Calculated properties

Formula & Space group & Method & Result \\
\hline
LiMg$_2$InTe$_4$ & #121 & Boltzmann equation in r2SCAN+rVV10 & off-diagonal share of the lattice thermal conductivity at 300 K from r2SCAN Boltzmann transport 1.05 %; ratio of maximum to minimum directional lattice thermal conductivity at 300 K from the Boltzmann transport equation with the r2SCAN functional 1.22; lowest principal lattice thermal conductivity at 300 K from the phonon Boltzmann equation with r2SCAN force constants 5.49 W/mK; mean phonon Γ/ω at 300 K (r2SCAN BTE) 1.23 %; mean phonon thermal conductivity κ$_{ph}$ at 300 K calculated using r2SCAN with van der Waals corrections 5.88 W/mK \\
MgAl$_{10}$O$_{16}$ & #160 & Boltzmann equation in r2SCAN & off-diagonal share of the lattice thermal conductivity at 300 K from r2SCAN Boltzmann transport 6.02 %; ratio of maximum to minimum directional lattice thermal conductivity at 300 K from the Boltzmann transport equation with the r2SCAN functional 1.04; lowest principal lattice thermal conductivity at 300 K from the phonon Boltzmann equation with r2SCAN force constants 25.17 W/mK; mean phonon Γ/ω at 300 K (r2SCAN BTE) 0.81 %; directionally averaged lattice thermal conductivity κ$_L$ at 300 K from the r2SCAN phonon BTE 25.77 W/mK; r2SCAN orientationally averaged lattice thermal conductivity κ$_{lat}$ for 20 nm grains at 300 K 6.34 W/mK \\